First-principles data

Ga4SbP3 (Amm2), temperature: 300, mass of: Sb, mass: 74.9 by Boltzmann equation in r2SCAN+rVV10, with Sb's mass set to 74.9 => share of κ_lat due to interband phonon tunnelling at 300 K (r2SCAN, Boltzmann equation, mass substitution on one element) 0.29 %, 4-phonon to total scattering rate ratio τ_4ph⁻¹/τ_tot⁻¹ for heat-carrying modes with one element's mass rescaled (phonon BTE, r2SCAN, 300 K) 9.9 %, phonon MFP at 50% κ_L accumulation at 300 K from the r2SCAN BTE with the atomic mass of one element modified 305.2 nm, BTE-calculated LTC along the a axis at 300 K using r2SCAN with one element assigned a different mass 35.02 W/(m·K), phonon thermal conductivity along the b axis at T = 300 K from r²SCAN Boltzmann transport calculations with the mass of one atomic species modified 29.79 W/(m·K), r²SCAN Boltzmann transport lattice thermal conductivity κ_lat along c at 300 K with an artificial mass for one element 28.87 W/(m·K)
rhombohedral Sb by r2SCAN+D4 => net magnetization 0.00 μ_B/atom